crystal & case & theory & remark & result \\
\hline
substitution of Si by Ta at the coincidence interface formed by the Si-terminated (111) surface of CoSi$_2$ and the (0001) surface of β-Si$_3$N$_4$ & Γ = 1/0.49 atoms/nm², 4:1 interface supercell, twisted by 0°, Si$_3$N$_4$ lattice strained -1.2% and -1.2% & RPBE & the same calculation in r2SCAN missed its lab check; an idealized interface, with no sites tried inside the Si3N4; depends on the coverage, as the cell is narrow; the fracture surfaces are metastable; holds only for this coverage, as the guest rebuilds the face; includes a transfer of charge that parted faces wouldn't have & Rice-Wang strengthening energy per solute atom (positive = strengthening, negative = embrittling), solute remaining on the Si$_3$N$_4$ surface 0.33 eV \\
Mn substituting for Al at the Σ5 (210)[001] symmetric tilt grain boundary in CsCl-type RuAl & one solute atom per 1.19 nm² & PBEsol & not checked against measurements & Rice-Wang change in work of separation per solute atom, solute at its most stable site on either fracture surface (negative if embrittling) 0.34 eV \\
P substituting for Ni at the (111) twin boundary in MnP-type NiSi & one solute atom per 1.14 nm² & RPBE & not checked against measurements; the cut leaves faces that lie above the crystal's plain ones & Rice-Wang change in work of separation per solute atom, solute left in its as-cleaved position (negative if embrittling) -2.05 eV \\
Co segregated at the Σ3 (111)[1-10] symmetric tilt grain boundary in fcc Ir & A = 0.77 nm² per solute & RPBE & only its sign in r2SCAN was checked against measurements & Rice-Wang change in work of separation per solute atom, solute at its most stable site on either fracture surface (negative if embrittling) -0.08 eV \\
interfacial H in the Cu(111)/N-TaN(0001) coincidence interface (N-terminated TaN, WC structure type) & Γ = 1/0.66 atoms/nm², 4:3 interface supercell, twisted by 30°, TaN lattice strained -0.6% and -0.6% & PBEsol & the same calculation in r2SCAN missed its lab check; an idealized interface, with no sites tried inside the TaN; the fracture surfaces are metastable & free-surface minus interface segregation energy per solute atom (Rice-Wang, negative = embrittling), with the solute on the Cu fracture surface -0.25 eV \\
interfacial Al in the Ir(111)/N-TaN(0001) coincidence interface (N-terminated TaN, WC structure type) & Γ = 1/1.02 atoms/nm², 16:13 interface supercell, twisted by 13.9°, TaN lattice strained 2.7% and 2.7% & PBEsol & the same calculation in r2SCAN missed its lab check; an idealized interface, with no sites tried inside the TaN; the fracture surfaces are metastable & free-surface minus interface segregation energy per solute atom (Rice-Wang, negative = embrittling), with the solute on the Ir fracture surface 0.10 eV \\
C at the coincidence interface of Cu(111) with C-terminated 3C-SiC(-1-1-1) & Γ = 1/0.72 atoms/nm², 13:9 interface supercell, twisted by 13.9°, SiC lattice strained -1.4% and -1.4% & PBEsol & the same calculation in r2SCAN missed its lab check; an idealized interface, with no sites tried inside the SiC & free-surface minus interface segregation energy per solute atom (Rice-Wang, negative = embrittling), with the solute on the Cu fracture surface -0.08 eV \\
Cu substituting for Sc at the coincidence interface of Al3Sc(111) with Ti(0001) & one solute atom per 0.87 nm², matched at 1:4 surface cells, rotated by 0°, Ti strained by -1.6% and -1.6% & r2SCAN & this method missed its lab check; an idealized interface, with no sites tried inside the Ti; the conductor would break within itself first & free-surface minus interface segregation energy per solute atom (Rice-Wang, negative = embrittling), with the solute on the Ti fracture surface 1.59 eV; Δ(2γ_int), solute on the Ti fracture surface 0.29 J/m² \\
In_Al substitutional defect at the Σ5 (310)[001] symmetric tilt GB in CuAl$_2$ (θ) & A = 0.91 nm² per solute & PBEsol & not checked against measurements & Rice-Wang change in work of separation per solute atom, solute at its most stable site on either fracture surface (negative if embrittling) -0.58 eV \\
nickel at the coincidence-lattice interface of rhodium (111) with the nitrogen-terminated (111) face of TiN & Γ = 1/1.00 atoms/nm², 16:13 interface supercell, twisted by 13.9°, TiN lattice strained -0.4% and -0.4% & PBEsol & the same calculation in r2SCAN missed its lab check; an idealized interface, with no sites tried inside the TiN & free-surface minus interface segregation energy per solute atom (Rice-Wang, negative = embrittling), with the solute on the Rh fracture surface 0.32 eV \\
Mg substituting for Si at the coincidence interface of Si-terminated CoSi2(111) with two sheets of graphene & one solute atom per 1.10 nm², matched at 3:7 surface cells, rotated by 10.9°, graphene strained by 0.1% and 0.1% & RPBE+D4 & the same calculation in r2SCAN missed its lab check; an idealized interface, with no sites tried inside the graphene & Rice-Wang strengthening energy per solute atom (positive = strengthening, negative = embrittling), solute remaining on the CoSi$_2$ surface 0.17 eV \\
substitutional Ru on Si sites at the (103)[010] symmetric tilt grain boundary of C11b-MoSi$_2$ & A = 0.99 nm² per solute & r2SCAN & not checked against measurements; may not be fully relaxed & Rice-Wang change in work of separation per solute atom, solute at its most stable site on either fracture surface (negative if embrittling) -0.27 eV; ΔW$_{sep}$ per unit area with the solute on its preferred fracture surface, at the most stable site -0.04 J/m²; E(solute at its most stable site on either fracture surface) − E(solute substituted in bulk MoSi$_2$) -2.65 eV \\
interstitial O at the Σ7 (21-30) twin boundary in WC-type TaN & A = 0.90 nm² per solute & RPBE & not checked against measurements; the cut leaves faces that lie above the crystal's plain ones & Rice-Wang change in work of separation per solute atom, solute at its most stable site on either fracture surface (negative if embrittling) -2.16 eV \\
phosphorus substituting for nickel at the coincidence interface of NiAl(110) with N-terminated wurtzite-type AlN(000-1) & Γ = 1/0.93 atoms/nm², 8:11 interface supercell, twisted by 12.4°, AlN lattice strained 3.7% and -2.7% & r2SCAN & this method missed its lab check; an idealized interface, with no sites tried inside the AlN; the conductor would break within itself first & Rice-Wang strengthening energy per solute atom (positive = strengthening, negative = embrittling), solute remaining on the NiAl surface -0.82 eV; shift in the work of separation per unit interface area due to segregation, for cleavage leaving the solute on NiAl -0.14 J/m² \\
Al in place of Si at the Pnma-NiSi(010)/TaN(0001) coincidence interface, the latter Ta-terminated and WC-type & Γ = 1/1.42 atoms/nm², 5:19 interface supercell, twisted by 7.4°, TaN lattice strained 3.5% and -3% & RPBE & the same calculation in r2SCAN missed its lab check; an idealized interface, with no sites tried inside the TaN; the conductor would break within itself first & Rice-Wang strengthening energy per solute atom (positive = strengthening, negative = embrittling), solute remaining on the TaN surface 0.29 eV \\
argon at the Σ13 (431)[-111] symmetric tilt boundary of body-centered cubic Mo & A = 1.01 nm² per solute & PBEsol & only its sign in r2SCAN was checked against measurements & Rice-Wang change in work of separation per solute atom, solute at its most stable site on either fracture surface (negative if embrittling) -6.34 eV \\
W_Ti at the coincidence-site interface between C54 TiSi$_2$(001) and WC-structure TaN(0001) terminated by Ta & one solute per 1.38 nm² of interface, 7:19 surface-cell match, rotation angle 4.2°, TaN under -1.2% and -1.8% in-plane strain, a shortest, c longest & PBEsol & the same calculation in r2SCAN missed its lab check; an idealized interface, with no sites tried inside the TaN; the conductor would break within itself first & Rice-Wang strengthening energy per solute atom (positive = strengthening, negative = embrittling), solute remaining on the TaN surface 3.71 eV \\
F at the Σ3 (111)[1-10] symmetric tilt grain boundary in fcc Al & one solute atom per 0.83 nm² & r2SCAN & only its sign was checked against measurements & Rice-Wang change in work of separation per solute atom, solute left in its as-cleaved position (negative if embrittling) -1.33 eV; areal change in separation energy caused by the solute, with no solute rearrangement to other sites on the fracture surface -0.26 J/m² \\
V segregant at the O-terminated Mo(110)/SiO$_2$(0001) coincidence interface (SiO$_2$ as α-quartz) & Γ = 1/1.19 atoms/nm², 17:6 interface supercell, twisted by 4.7°, SiO$_2$ lattice strained -0.9% and -4.3% & PBEsol & the same calculation in r2SCAN missed its lab check; an idealized interface, with no sites tried inside the SiO2; the partner has distorted; the conductor would break within itself first; the fracture surfaces are metastable; the bare oxygen-rich face may have a lower form & free-surface minus interface segregation energy per solute atom (Rice-Wang, negative = embrittling), with the solute on the Mo fracture surface 0.48 eV \\
Pd at the coincidence interface of Ru(0001) with Ti-terminated TiN(111) & one solute atom per 1.01 nm², matched at 16:13 surface cells, rotated by 13.9°, TiN strained by 0.3% and 0.3% & RPBE & the same calculation in r2SCAN missed its lab check; an idealized interface, with no sites tried inside the TiN; the conductor would break within itself first & free-surface minus interface segregation energy per solute atom (Rice-Wang, negative = embrittling), with the solute on the Ru fracture surface -0.26 eV \\
Os at the Cu/β-Si$_3$N$_4$ coincidence phase boundary, (111) plane of Cu against (0001) plane of β-Si$_3$N$_4$ & Γ = 1/0.50 atoms/nm², 9:1 interface supercell, twisted by 0°, Si$_3$N$_4$ lattice strained -0.3% and -0.3% & r2SCAN & this method missed its lab check; an idealized interface, with no sites tried inside the Si3N4; the conductor would break within itself first; the fracture surfaces are metastable; includes a transfer of charge that parted faces wouldn't have & Rice-Wang strengthening energy per solute atom (positive = strengthening, negative = embrittling), solute remaining on the Si$_3$N$_4$ surface 1.29 eV; shift in the work of separation per unit interface area due to segregation, for cleavage leaving the solute on Si$_3$N$_4$ 0.41 J/m² \\
lanthanum impurity at the CSL Σ5 (310)[001] symmetric tilt boundary in fcc copper & A = 0.81 nm² per solute & r2SCAN & only its sign was checked against measurements & Rice-Wang change in work of separation per solute atom, solute at its most stable site on either fracture surface (negative if embrittling) -1.03 eV; ΔW$_{sep}$ per unit area with the solute on its preferred fracture surface, at the most stable site -0.20 J/m² \\
Pt at the coincidence-site-lattice interface Ru(0001)/bcc Ta(110) & one solute atom per 0.76 nm², with Ta strained 0.2% and -1.8% to fit a 6:5 surface-cell match at 19.5° rotation & PBEsol & the same calculation in r2SCAN missed its lab check; an idealized interface, with no sites tried inside the Ta; the conductor would break within itself first & free-surface minus interface segregation energy per solute atom (Rice-Wang, negative = embrittling), with the solute on the Ta fracture surface -0.70 eV \\
Ag at the coincidence interface of Mo(110) with Ta-terminated WC-type TaN(0001) & one solute atom per 1.05 nm², matched at 15:14 surface cells, rotated by 0.4°, TaN strained by 1.4% and -0.7% & r2SCAN & this method missed its lab check; an idealized interface, with no sites tried inside the TaN; the host has moments that may be an artifact & Rice-Wang strengthening energy per solute atom (positive = strengthening, negative = embrittling), solute remaining on the TaN surface -1.83 eV; shift in the work of separation per unit interface area due to segregation, for cleavage leaving the solute on TaN -0.28 J/m² \\